First-principles data

bunsenite (NiO), +1.6% biaxial strain in the (001) plane by SevenNet-0 (machine-learned potential) (remark: not the ground state) -> lowest ω_opt(Γ) (< 0 if imaginary) 247.1 cm-1
Au₃BiTe₄ (C2/m) by MS-B86bl -> electronic density of states near the Fermi level (within about 0.2 eV) 0.337 states/eV per atom
MgO₇Si₂Zr (C2) by GW (G₀W₀@HSE06) -> calculated E_g^dir 7.633 eV
Fe3Sn4 (C2/m) by PET-OMat-S (machine-learned potential) -> atomic volume 18.8 Å³/atom